DFT results

Calculations on Li2NiO2 [P-3m1] with GGA-PBEsol yield a softest optical mode frequency at q = 0 (negative if unstable) of 272.0 1/cm.
With PET-OMAD-S (machine-learned potential), we obtain for LaPtSi3 [I4mm] (on the lattice of LaPtGe3) a softest optical mode frequency at q = 0 (negative if unstable) of 60.98 1/cm.
With PET-OMAD-S+D3(BJ) (machine-learned potential), we obtain for W₃MoS₄Te₄ [P3m1, trigonal] (-1% biaxial strain in the (0001) plane) a softest optical mode frequency at q = 0 (negative if unstable) of 20.58 1/cm.
Calculations on La₃YAs₄ [Cmmm, orthorhombic] with r²SCAN yield a softest optical mode frequency at q = 0 (negative if unstable) of 80.45 1/cm.